HSE06 gives Si on Hf's site next to Ta on Hf's site in HfZrO4 (Pc) (polar orthorhombic phase, Hf and Zr in alternate (001) planes, charge 0, spin 1/2, about C1 symmetry, nucleus: O with 1 Ta at 1.95 Å and 2 Zr at 2.03 to 2.11 Å, 1.95 Å from the atom with the most spin) (remark: this charge is never the stable one) a smallest-magnitude principal value of the ¹⁷O hyperfine tensor of -0.55 MHz, a ¹⁷O principal hyperfine coupling constant (middle by magnitude) of 4.51 MHz, a ¹⁷O HFC principal value Aii (greatest in magnitude) of 6.94 MHz and a core-polarization contribution to the ¹⁷O isotropic hyperfine coupling constant of -0.42 MHz.

HSE06 predicts that an Y dopant on a Zr site neighboring a N dopant on an O site (YZr–NO) in monoclinic zirconia (P21/c, monoclinic) (charge +1, spin 1/2, on the O site with 3 Zr at a mean 2.09 Å, about C1 symmetry, nucleus: O with 1 N at 1.38 Å and 3 Zr at 2.29 to 2.32 Å, 1.38 Å from the atom with the most spin) has a smallest-magnitude principal value of the ¹⁷O hyperfine tensor of 8.11 MHz, a ¹⁷O principal hyperfine coupling constant (middle by magnitude) of 11.9 MHz, a ¹⁷O HFC principal value Aii (greatest in magnitude) of -59.9 MHz and a core-polarization contribution to the ¹⁷O isotropic hyperfine coupling constant of 17.3 MHz.

HSE06 predicts that C on Al's site next to Mg on Al's site in α-Al2O3 (R-3c) (charge +3, spin 3/2, about C1 symmetry, nucleus: O with 3 Al at 1.87 to 2.01 Å, 2.75 Å from the atom with the most spin) (remark: the ground state is unsure) has a smallest-magnitude principal value of the ¹⁷O hyperfine tensor of 17.9 MHz, a ¹⁷O principal hyperfine coupling constant (middle by magnitude) of 19.6 MHz, a ¹⁷O HFC principal value Aii (greatest in magnitude) of -92.3 MHz and a core-polarization contribution to the ¹⁷O isotropic hyperfine coupling constant of 31.8 MHz.

HSE06 predicts that a Ti dopant on a Hf site neighboring a Mg dopant on a Hf site (TiHf–MgHf) in ferroelectric orthorhombic hafnium oxide (charge -1, spin 1/2, about C1 symmetry, nucleus: O with 1 Mg at 2.08 Å and 2 Hf at 2.24 to 2.25 Å, with the most spin) (remark: this charge is never the stable one; the electron may be partly the host's own) has a smallest-magnitude principal value of the ¹⁷O hyperfine tensor of 77.4 MHz, a ¹⁷O principal hyperfine coupling constant (middle by magnitude) of 78.8 MHz, a ¹⁷O HFC principal value Aii (greatest in magnitude) of -300 MHz and a core-polarization contribution to the ¹⁷O isotropic hyperfine coupling constant of 107 MHz.